Computed values

Within SevenNet-l3i5 (machine-learned potential), Al4P2SbAs (space group Pm) is found to have a formation energy referenced to the R3m phases of Al2PAs and Al2PSb of 16.55 meV atom⁻¹.